DFT results

a free-standing h-BN monolayer with one NO molecule on it and a four-atom pore (one N and its three neighbours removed) whose 6 edge atoms are replaced by O was studied in r²SCAN+rVV10 (remark: r2SCAN+rVV10 missed its lab check on the few such cases measured; a lower site may be missing), where its barrier to pass through the sheet from its deepest physisorption well equals 0.62 eV.